{"compound": "atomic N adsorbed on GaN(0001), with H on three in four of the top Ga atoms", "system": "surface concentration 0.95E14 cm-2", "method": "rev-vdW-DF2//r2SCAN+rVV10", "remark": "not checked against measurements; the slab has an unscreened polarization field; at best metastable, as a reacted form is lower in r2SCAN+rVV10; a bond of the surface opens", "energy of adsorption, negative when adsorption is favorable [eV]": -1.70, "adsorption energy with respect to 1/2 N2(g) [eV]": 3.46}
{"compound": "CCF3* → CCF2* + F* on Rh(100)", "method": "optB88-vdW//rev-vdW-DF2", "remark": "not checked against measurements", "ΔE of reaction with adsorbates at infinite separation [eV]": 0.05}
{"compound": "SiCl4* → SiCl3* + Cl* on a CoSi(100) slab (Co/Si-terminated) with a preadsorbed EtCp coverage of 1.9 nm⁻²", "system": "supercell area of 1.56 nm²", "method": "harmonic transition-state theory on rev-vdW-DF2", "remark": "this method missed its lab check on clean surfaces' barriers; any barrier to entering the layer is left out; DFT didn't follow the whole path; may be too fast, as any rise to the separated fragments isn't counted", "log10(sr) at 300 °C, with sr the reactive sticking coefficient without blocking by the layer": -2.3}
{"compound": "zinc-blende GaAs", "space_group": "F-43m", "system": "Ga on As's site next to N on As's site, charge 0, spin 1, about Cs symmetry, nucleus: N with 4 Ga at 2.04 to 2.06 Å, part of the defect, 3.96 Å from the atom with the most spin", "method": "HSE06 hybrid DFT", "remark": "the ground state is unsure", "¹⁴N principal hyperfine coupling constant (smallest in magnitude) [MHz]": -0.61, "¹⁴N HFC principal value Aii (second largest in magnitude) [MHz]": -0.79, "¹⁴N hyperfine A-tensor eigenvalue with the largest absolute value [MHz]": -1.03, "core-polarization correction to the ¹⁴N Fermi-contact hyperfine coupling [MHz]": 0.06}
{"compound": "gas-phase oxidative addition Ir(EtCp)(CO) + CH4 → IrH(EtCp)(CH3)(CO)", "method": "PBE0-D3(BJ)//ωB97X-D3(BJ)", "remark": "the same calculation in ωB97M-V missed its lab check on activation energies; strong spin-orbit coupling is left out", "activation enthalpy ΔH‡ at 298 K for the triplet pathway from isolated reactants [kJ mol⁻¹]": 134.0}
{"compound": "bond cleavage in SiH4* to yield SiH3* and H* on Mo(110) with an acetylacetonate adlayer of 2.3 ligands nm⁻²", "system": "1.75 nm² cell, acac: acetylacetonate", "method": "rev-vdW-DF2", "remark": "this method missed its lab check on clean surfaces' barriers; an adsorbed state may be short-lived; it may split as it lands; the layer has a lower arrangement that the search missed; no saddle, as the path falls straight to the products", "barrier along the proposed path, relative to the adsorbed reactant [eV]": 0.05}
{"compound": "surface reaction Si2Cl6(a) → 2 SiCl3(a) on Si-terminated NiSi2 (111) precovered with 15.6 Ni per square nanometre", "system": "supercell area of 1.15 nm²", "method": "RPBE//rev-vdW-DF2", "remark": "only an estimate, as no saddle converged; further bonds break past the saddle; the top lies below the separated reactants or products", "transition-state energy relative to the separately adsorbed products [eV]": 2.07, "apparent activation energy relative to the gas-phase reactant [eV]": 0.42}
{"compound": "freestanding Hf0.5Zr0.5O2 membrane with (101) faces and 6 cation layers, derived from the tetragonal P42/nmc polymorph", "system": "indexed on a 3.6 × 3.6 × 5.2 Å cell, Hf and Zr in alternate planes, with 2 H2O taken up on each face, doped with 2 Y for Hf and 1 O vacancy per 45 Å² cell, dopants in the outermost cation layer at the face with the higher vacuum level before doping", "method": "PBEsol on r2SCAN+rVV10 geometries", "remark": "not checked against measurements; sensitive to the arrangement of H", "vacuum-level offset relative to its undoped value (high-E_vac face minus low-E_vac face, labelled prior to doping) [eV]": -1.52}
{"compound": "SnF4 (bulk)", "space_group": "I4/mmm", "system": "etch reaction SnF4(s) + 2 Htfac(g) → SnF2(tfac)2(g) + 2 HF(g) (tfac = trifluoroacetylacetonate)", "method": "HSE06-D3(BJ)//r2SCAN+rVV10", "remark": "only r2SCAN+rVV10 has a lab check's verdict", "energy of the overall reaction per atom removed [eV]": 0.96}
{"compound": "amorphous InGaZnO4 of low density (4.75 g/cm³)", "system": "Ga atom (bonded to 4 O; to 5 O without the defect; 2.18 Å from the defect) at an O vacancy (charge +2; the missing O was bonded to 1 In, 1 Ga and 2 Zn; nearest metals Zn at 1.9 Å, Ga at 2.2 Å, In at 2.6 Å, Zn at 2.7 Å and Zn at 3.0 Å)", "method": "LAK on r2SCAN geometries", "remark": "such values missed their lab check; a learned potential made the glass; includes a lasting rearrangement of the glass", "⁷¹Ga C_Q [MHz]": 22.0}
{"compound": "Ag_i in CDO (SiCOH), CH3/Si = 2/3", "system": "defect charge +1, energetically preferred site of each cell, arithmetic mean over cells", "method": "r2SCAN meta-GGA", "remark": "this method missed its lab check; the glass is a bond-switching model", "nearest-neighbour distance from Ag [Å]": 2.27}
{"compound": "N on Si's site with added H near the interface of HfO2 on Si(001)", "system": "2.1 Å into the Si from interface 1, the upper (001) face of Si against HfO2", "method": "HISS", "remark": "one site in one model; includes a wider rearrangement of the stack; its depth differs with its charge; the same calculation in HSE06 missed its lab check", "trap energy ET − EV for the +2/0 transition, referenced to the Si valence band [eV]": 0.41}
{"compound": "normal As-As bond close to the interface between Al2O3 and the As-terminated GaAs(001) surface", "system": "1.0 Å into the GaAs from interface 1, the upper As-terminated (001) face of GaAs against Al2O3, at a site bonded to 1 As + 2 Ga, Fermi level at the VBM of GaAs", "method": "HISS", "remark": "one site in one model; not checked against measurements", "E_f(q = 0) relative to the neutral as-built site [eV]": -0.02, "E_f(q = -1) relative to the neutral as-built site [eV]": 1.70}
{"compound": "bare Ru(0001)", "system": "band of the skeletal bend at O bonded to Al, C and Ru (mixed with the skeletal bend at Al bonded to C, O and three Ru; rock of CH3 bonded to C; the lower in wavenumber of 2 such; one mode per cell) at the reacting site after the step AlMe2(OiPr) → AlMe(OiPr)* + Me*, 1.0 nm² cell", "method": "GGA-PBEsol", "remark": "not checked against measurements; the product may have lower forms", "IIR per cell (E ⊥ surface) [km/mol]": 1.5}
{"compound": "MgZn7Se8", "space_group": "F-43m", "system": "interstitial Mo, an ordered alloy, in the growth that favours it most, with chemical potentials relative to the elements of 0 eV for Mo", "method": "r2SCAN with HSE06 band edges", "remark": "a lower state may be missing; not checked against measurements", "formation energy at the VBM for charge state +2 [eV]": 1.26, "formation energy at the VBM for charge state +1 [eV]": 2.64, "formation energy at the VBM for charge state 0 [eV]": 4.80, "formation energy ΔEf with the Fermi level at the center of the bandgap [eV]": 3.75}
{"compound": "In-doped tetragonal (P42/nmc) ZrO2 with In on 6.25% of cation sites and compensating vacancies on 1.56% of O sites", "system": "epitaxial constraint: polar phase (111), biaxial strain -2%, orientation of lowest energy for this phase, 1 SQS, Zr30In2O63", "method": "r2SCAN+rVV10", "average bond length of Zr [Å]": 2.146}
{"compound": "hydroxyl-covered monoclinic HfO2(-111) with OH densities of 2.3 nm⁻² (terminal) and 2.3 nm⁻² (bridging)", "system": "O atom (in C5CrO5; bonded to C; O-C 1.14 Å; one of 2 alike) of the adsorbed product of the step Cr(CO)6 → Cr(CO)5* + CO, areal coverage of 0.76 per square nanometer", "method": "r2SCAN+rVV10", "remark": "the product may have lower forms", "height h above the top non-H atom of the adsorbate-free slab [Å]": 2.9}
{"compound": "(10-10) face of AlN whose topmost Al atoms each carry one NH2 and whose topmost N atoms each carry one H", "system": "band of the symmetric N-H stretch of hydrogen-bonded NH2 bonded to Al (2 modes per cell) at the reacting site after the step N-H* + N-Hf(NH2)3* → (N)2Hf(NH2)2* + NH3 (earlier: HfCl4 binds at N-H and loses Cl as HCl, then NH3 replaces the grafted group's Cl with NH2, releasing HCl (three times)), 0.9 nm² surface cell", "method": "GGA-PBEsol", "remark": "not checked against measurements; the product may have lower forms", "IIR per cell (E ⊥ surface) [km/mol]": 27}
{"compound": "(0001) slab in vacuum with 7 cation layers cleaved from bulk wurtzite GaN (space group P6_3mc)", "system": "2×2 cell, 3 pairs of OH⁻ (+ face) and H⁺ (− face), 1 Ga → Sc per 35 Å² cell, dopants in the outermost cation plane at the + face", "method": "r2SCAN+rVV10", "remark": "not checked against measurements; sensitive to the arrangement of H; the k-mesh can miss a band edge", "ionization energy at the positive polar face [eV]": 5.19, "ionisation energy I of the surface with negative bound charge [eV]": 4.05, "EA of the positively polarized surface [eV]": 3.03, "EA (negative polar face) [eV]": 1.90, "theoretical band gap Eg (counting any surface states) [eV]": 2.15}
{"compound": "a-Ga-Zn-O (cation ratio Ga:Zn = 2:1)", "system": "O atom (bonded to 1 Ga and 3 Zn; 3.90 Å from the defect) at interstitial H (charge -1; as a hydroxyl; nearest metals Ga at 2.2 Å, Ga at 2.2 Å, Zn at 2.4 Å, Ga at 2.9 Å and Ga at 3.1 Å)", "method": "LAK on r2SCAN geometries", "remark": "such values missed their lab check; a learned potential made the glass; metals trap two of the electrons", "¹⁷O quadrupole coupling constant (C_Q) [MHz]": -1.52}
{"compound": "dried amorphous SiO2, with strained, exposed Si and 1.4 free OH per nm²", "system": "N atom (bonded to 2 C and Zr, and to Si of the surface; one of 2 alike) of intact adsorbed ZrCp(NMe2)3, coverage 0.69 per nm²", "method": "r2SCAN on r2SCAN+rVV10 geometries", "remark": "one small patch, and a learned potential made the glass; the surface is metastable, as it has a lower form; partly dissociated, with a bond stretched by over 18%; at best metastable, as a reacted form is lower", "Bader atomic charge q(N) in the electronic ground state [e]": -1.45, "Bader charge of N with the core hole (hole charge included) [e]": -1.28, "core-hole-induced increase in the adsorbate's Bader electron count (overestimates CT)": 0.16, "max–min spread in initial-state N 1s chemical shifts among like atoms [eV]": 0.06}
{"compound": "IrSi", "space_group": "Pnma", "system": "Al on Si's site", "method": "r2SCAN meta-GGA", "remark": "not checked against measurements", "defect formation energy of dissolved Al, chemical potentials fixed by bulk Al and bulk Si [eV]": 0.20}
{"compound": "amorphous In-Ga-Zn oxide (In:Ga:Zn = 10:1:1)", "system": "O atom (bonded to 3 In; 3.19 Å from the defect) at an O vacancy with one H 3.6 Å away (charge -1; as H on metal; the missing O was bonded to 3 In and 1 Zn; the metals nearest to the vacant site are In at 1.7 Å, In at 2.0 Å, In at 2.3 Å, In at 3.5 Å and In at 3.9 Å)", "method": "r2SCAN meta-GGA", "remark": "not checked against measurements; a learned potential made the glass; it may ionize in a larger cell; metals trap two of the electrons, and in HSE06 such forms are almost never as stable as charge +1; without the cell's charged background, about 0.2 eV higher per unit of positive charge; with the core hole its sign may differ", "O 1s binding energy shift in the initial-state approximation, relative to the O mean in the pristine film [eV]": -0.16, "initial-state ΔBE(O 1s) vs. the same atom without the defect [eV]": -0.08}
{"compound": "amorphous In-Ga-Zn-O (In:Ga:Zn = 5:1:3)", "system": "O atom (bonded to 3 In and 1 Zn; 3.01 Å from the defect) at an O vacancy (charge +2; the missing O was bonded to 2 In and 2 Zn; nearest metals In at 2.1 Å, Zn at 2.2 Å, In at 2.6 Å, Zn at 2.8 Å and In at 3.4 Å)", "method": "LAK on r2SCAN geometries", "remark": "such values missed their lab check; a learned potential made the glass", "¹⁷O quadrupole coupling constant (C_Q) [MHz]": 1.31}